Calculated properties

formula; space group; system; theory; remark; result
TaNbO5; P2/m; biaxially strained by -1.5% in the (010) plane, cell otherwise fixed; DFT (PBEsol); -; "mean distance to the nearest neighbour 1.938 Å; shortest distance from Ta to its first shell of neighbours 1.917 Å; longest distance from Ta to its first shell of neighbours 2.033 Å"
W3Fe; R-3m; -; vdW-DF-C09; -; net moment 0.54 μB/atom
CoRu3Si4; Pm; at 4 GPa; PET-OMat-S (machine-learned potential); -; volume 13.0 Å³/atom
V3Ge; Pm-3n; in the Cr3Ge lattice; DFT (PBEsol); -; "density of states within about 0.2 eV of the Fermi level 1.426 states/eV per atom; largest spin moment on one atom 0.000 μB"
Cd2SeTe; P-4m2; -; HSE06@PBE; -; theoretical smallest direct gap 1.244 eV
Zr2Ti3N5; R-3m; at 4.5 GPa; DFT (PBEsol); -; volume 10.2 Å³/atom
KYS2; R-3m; +3% uniaxial strain along [1-100], other dimensions held; MACE-MPA-0 (machine-learned potential); -; "energy relative to the unstrained cell 6.214 meV/atom; uniaxial stress, positive in tension 2.471 GPa"
ordered Ge0.5Sn0.5Se2; -; two-dimensional structure; DFT (PBEsol); -; theoretical smallest direct gap 0.372 eV
Ir2NiCuAl4; Cmmm; -; DFT (PBE); -; density of states within about 0.2 eV of the Fermi level 0.304 states/eV per atom
Ge2Sn2S3Se; Pm; -; DFT (PBEsol); -; volume 22.0 Å³/atom
LaCo2As2; I4/mmm; (001) biaxial strain, ε = +1.5%; DFT (PBEsol); -; "density of states at the Fermi level 0.448 states/eV per atom; spin polarisation near the Fermi level -0.65 %; largest spin moment on one atom 0.824 μB; energy relative to the unstrained cell 3.833 meV/atom; mean in-plane stress, positive in tension 2.755 GPa"
PbSb2O6; R3; -; r²SCAN+rVV10; -; mean electron mass 1.82 m_e
HfTa3C4; C2/m; biaxially strained by +2% in the (100) plane, cell otherwise fixed; DFT (PBEsol); -; "density of states within about 0.2 eV of the Fermi level 0.304 states/eV per atom; energy relative to the unstrained cell 20.43 meV/atom; mean in-plane stress, positive in tension 14.04 GPa"
defect pyrochlore AgTaO3; -; (110) biaxial strain, ε = -1.2%; DFT (r2SCAN); doubtful; hole mass (harmonic mean over directions) 1.143 m_e
LuMn3CoC; P6/mmm; -; DFT (PBE); -; volume 12.6 Å³/atom
Ta4NbN5; P-6m2; -; DFT (PBEsol); -; "density of states within about 0.2 eV of the Fermi level 0.041 states/eV per atom; shear modulus (Hill average) 253.3 GPa; Young's modulus (Hill average) 615.1 GPa; elastic constant C11 664.4 GPa; elastic constant C12 212.6 GPa; elastic constant C13 158.5 GPa"